DFT results

Formula, Case, Method, Remark, C_Q (e²qQ/h) of ⁷¹Ga [MHz]
am-InGaZnO4, "Ga atom (bonded to 5 O; to 6 O without the defect; 2.45 Å from the defect) at an O vacancy holding one H (charge -1; as H on metal; the missing O was bonded to 1 In, 2 Ga and 1 Zn; nearest metals Zn at 1.8 Å, Ga at 2.2 Å, Ga at 2.4 Å, In at 2.5 Å and Ga at 2.9 Å)", HSE06 on r2SCAN geometries, "such values missed their lab check; a learned potential made the glass; it may ionize in a larger cell; metals trap two of the electrons, and in HSE06 such forms are almost never as stable as charge +1; includes a lasting rearrangement of the glass", 28.6